Simulation summary

Q: What does DFT-HSE06 give for Cd2Si (space group Fm-3m)?
A: The B0 is 59 GPa.

Task: estimate the MACE-MPA-0 (machine-learned potential) result for Ba2IrNiO6 (space group Fm-3m).
Answer: B0 122 GPa

Q: What does optPBE-vdW give for Cs3RbS2 (space group P-4m2)?
A: The B0 is 15 GPa.

Q: What does MACE-MPA-0+D3(BJ) (machine-learned potential) give for Hf2PtS6 (space group P-3m1)?
A: The B0 is 43 GPa.

Task: estimate the DFT-r2SCAN result for W5Pt (space group Cmmm).
Answer: B0 312 GPa

Task: estimate the MACE-MPA-0 (machine-learned potential) result for Sr3ZrAl2O9 (space group P-3m1).
Answer: B0 151 GPa

Q: What does DFT-HSE06 give for W2TaAl3 (space group Cmmm)?
A: The B0 is 195 GPa.

Task: estimate the DFT-PBEsol result for ScInTe2 (space group P6_3/mmc).
Answer: B0 37 GPa

Q: What does DFT-PBEsol give for Sc2Te3 (space group P21/m)?
A: The B0 is 35 GPa.

Task: estimate the DFT-PBEsol result for Ca2CuSi (space group Fm-3m).
Answer: B0 51 GPa

Q: What does DFT-HSE06 give for CsRbTeF4Br2 (space group I-4m2)?
A: The B0 is 12 GPa.

Task: estimate the DFT-PBEsol result for Ni5Ag (space group P4/mmm).
Answer: B0 199 GPa